Computed values

Compound; Case; Method; Remark; Bader charge of the attacked Mg [e]; Bader charge of the leaving O [e]; Bader charge of the molecule's F [e]; Bader charge of the transferred H [e]
amorphous phase of MgSiO3; reaction Mg-O + HF → Mg-F + H-O of one molecule with one Mg-O bond, at one 2.03 Å bond picked for a low transition state, with the attacked Mg bonded to 5 O, and the leaving O to 1 Si and 2 Mg at angles of 132° and 134° to the bond, in the product; r²SCAN+rVV10; "a learned potential made the glass; other bonds change too; the molecule falls apart with no barrier; the attacked bond doesn't fully break"; 1.71; -1.54; -0.86; 0.66